DFT results

compound, method, remark, minimum energy thermochemically required for the reaction at 0 K [eV]
gas-phase dissociative ionization e⁻ + Sr(C5Me5)2 → Sr(C5Me5) + C5Me5⁺ + 2 e⁻, PBE0-D3(BJ)//ωB97X-D3(BJ), not checked against measurements, 9.96